Computed values

At the DD-RSH-CAM level, a vacancy on the oxygen sublattice ($\mathrm{V_{O}}$) in zinc aluminate spinel (space group Fd-3m) (remark: further charges may be stable) shows a (+/2+) CTL above the VBM of 4.29 eV, a (+/2+) CTL below the CBM of 3.62 eV, a (0/+) CTL above the VBM of 4.62 eV and a (0/+) CTL below the CBM of 3.30 eV.
According to r2SCAN with HSE06 band edges, a vacancy on the rubidium sublattice ($\mathrm{V_{Rb}}$) in RbZn$_{2}$BO$_{3}$Cl$_{2}$ (space group R32) has a (-/0) CTL above the VBM of 1.29 eV and a (-/0) CTL below the CBM of 4.32 eV.